First-principles data

Compound	Case	Functional	Remark	Result
a-In-Zn-O (cation ratio In:Zn = 2:1)	In atom (with a share of the trapped electrons; neighbours O at 2.17, 2.22, 2.22, 2.25 and 2.64 Å; nearest metal In at 2.83 Å; 5.46 Å from the defect) at interstitial H (charge -1; as a hydroxyl; nearest metals Zn at 2.4 Å, In at 2.6 Å, In at 2.7 Å, Zn at 2.8 Å and In at 2.9 Å)	LAK ΔSCF on r2SCAN geometries	not checked against measurements; a learned potential made the glass; it may ionize in a larger cell; metals trap two of the electrons, and in HSE06 such forms are almost never as stable as charge +1; includes a lasting rearrangement of the glass; without the cell's charged background, about 0.2 eV higher per unit of positive charge	In 3d BE shift vs. mean In BE of the defect-free film -0.48 eV
amorphous In-Ga-Zn-O (In:Ga:Zn = 2:1:3)	In atom (with a share of the trapped electrons; neighbours O at 2.20, 2.22, 2.23 and 2.48 Å; nearest metal Ga at 2.67 Å; 2.86 Å from the defect) at interstitial H (charge -1; as a hydroxyl; nearest metals In at 2.5 Å, In at 2.5 Å, Zn at 2.9 Å, In at 2.9 Å and Zn at 3.0 Å)	r2SCAN ΔSCF	not checked against measurements; a learned potential made the glass; metals trap two of the electrons, and in HSE06 such forms are almost never as stable as charge +1; includes a lasting rearrangement of the glass; without the cell's charged background, about 0.2 eV higher per unit of positive charge	In 3d BE shift vs. mean In BE of the defect-free film -0.04 eV
a-In-Ga-O (cation ratio In:Ga = 1:1)	In atom (neighbours O at 2.13, 2.15, 2.18 and 2.31 Å; H at 1.78 Å; nearest metal Ga at 3.18 Å; 1.78 Å from the defect) at an O vacancy holding one H (charge -1; as H on metal; the missing O was bonded to 2 In and 2 Ga; nearest metals Ga at 2.3 Å, In at 2.3 Å, Ga at 2.5 Å, In at 2.7 Å and Ga at 2.8 Å)	LAK ΔSCF on r2SCAN geometries	not checked against measurements; a learned potential made the glass; it may ionize in a larger cell; metals trap two of the electrons, and in HSE06 such forms are almost never as stable as charge +1; without the cell's charged background, about 0.2 eV higher per unit of positive charge	In 3d BE shift vs. mean In BE of the defect-free film -0.09 eV
amorphous In-Ga-Zn oxide (In:Ga:Zn = 2:3:1)	In atom (with a share of the trapped electrons; neighbours O at 2.31, 2.39, 2.41 and 2.45 Å; nearest metal Ga at 3.32 Å; 2.78 Å from the defect) at interstitial H (charge -1; as a hydroxyl; nearest metals Zn at 2.4 Å, Ga at 2.6 Å, In at 2.7 Å, In at 2.8 Å and Ga at 3.0 Å)	LAK ΔSCF on r2SCAN geometries	not checked against measurements; a learned potential made the glass; it may ionize in a larger cell; metals trap two of the electrons, and in HSE06 such forms are almost never as stable as charge +1; without the cell's charged background, about 0.2 eV higher per unit of positive charge	In 3d BE shift vs. mean In BE of the defect-free film -0.94 eV
a-In-Ga-O (cation ratio In:Ga = 1:2)	In atom (neighbours O at 2.08, 2.19, 2.19, 2.21, 2.27 and 2.47 Å; nearest metal Ga at 3.12 Å; 3.1 Å from the defect) at interstitial H (charge +1; as a hydroxyl; nearest metals Ga at 2.4 Å, In at 2.6 Å, In at 2.7 Å, In at 2.9 Å and Ga at 3.1 Å)	LAK ΔSCF on r2SCAN geometries	not checked against measurements; a learned potential made the glass; without the cell's charged background, about 0.2 eV higher per unit of positive charge	In 3d BE shift vs. mean In BE of the defect-free film 0.26 eV
amorphous In-Ga-Zn-O (In:Ga:Zn = 3:2:1)	In atom (neighbours O at 2.07, 2.11, 2.20, 2.23 and 2.36 Å; H at 1.79 Å; nearest metal Ga at 2.92 Å; 1.79 Å from the defect) at interstitial H (charge -1; as H on metal; nearest metals In at 1.8 Å, Ga at 2.0 Å, Zn at 2.0 Å, Ga at 2.8 Å and Ga at 3.1 Å)	LAK ΔSCF on r2SCAN geometries	not checked against measurements; a learned potential made the glass; usually not the lowest form at this charge; without the cell's charged background, about 0.2 eV higher per unit of positive charge	In 3d BE shift vs. mean In BE of the defect-free film 0.03 eV
Si-I	Bi–In complex (Bi_Si–In_Si), charge 0, atom: In with 3 Si at 2.49 Å and 1 Bi at 2.79 Å, part of the defect	HSE06 ΔSCF on r2SCAN geometries	such values missed their lab check, which had only other elements; one k-point can split like atoms by about 0.3 eV	In 3d core-level binding energy shift relative to substitutional In on the Si site in charge state -1 0.64 eV
a-In-Ga-O (cation ratio In:Ga = 3:1)	In atom (with a share of the trapped electrons; neighbours O at 2.15, 2.19, 2.23, 2.25 and 2.51 Å; nearest metal Ga at 2.87 Å; 5.15 Å from the defect) at interstitial H (charge -1; as a hydroxyl; nearest metals In at 2.4 Å, In at 2.6 Å, In at 2.8 Å, In at 2.8 Å and In at 3.5 Å)	HSE06 ΔSCF on r2SCAN geometries	not checked against measurements; a learned potential made the glass; it may ionize in a larger cell; metals trap two of the electrons, and in HSE06 such forms are almost never as stable as charge +1; includes a lasting rearrangement of the glass; without the cell's charged background, about 0.2 eV higher per unit of positive charge	In 3d BE shift vs. mean In BE of the defect-free film -0.70 eV